DFT results

| Compound | Symmetry | Case | Method | Electron band mass [mₑ] |
|---|---|---|---|---|
| Mo4S7Se | P3m1 | -1.5% biaxial strain in the (0001) plane | optB88-vdW | 0.58 |